Calculated properties

When an O vacancy with added 2 Cl near the interface of SiO2 on Si(001) (model 2) (in the silicon, 0.8 Å away from interface 1) is calculated with r2SCAN meta-GGA (remark: one site in one model; a metastable level in HSE06; the passivant doesn't stay bonded at the defect; the same calculation in HSE06 missed its lab check), the transition level above valence band of Si (-1/-2) is 0.56 eV.